1T-NbTe2 (P-3m1)
functional: r2SCAN+D3(BJ)
formation energy: -0.50 eV per atom